Calculated properties

r²SCAN gives Nb2Pt3 in Immm a formation energy of -0.73 eV/atom.
AM05 gives Cu4Mg2SiGeS8 in Pm (remark: doubtful: it includes the strain energy of another functional's geometry) a formation energy of -0.61 eV/atom.
LDA gives Ga4N5Y in I4/m (remark: doubtful: it includes the strain energy of another functional's geometry) a formation energy of -0.64 eV/atom.
PET-OMAD-S (machine-learned potential) predicts that GaAlInBP4 in Pm has a formation energy of -0.19 eV/atom.